La₂RuAlO₆ (R-3), -0.5% uniaxial strain along [0001]; DFT (PBEsol); magnetization M: 0.10 μB/atom
Fe4Co3Ni (P4/mmm); DFT (PBE); magnetization M: 2.15 μB/atom
La₂MnSiO₆ (P-1); PW91 (remark: not the ground state); magnetization M: 0.50 μB/atom
Gd3Fe4Ge4 (Immm); PBE+U; magnetization M: 1.21 μB/atom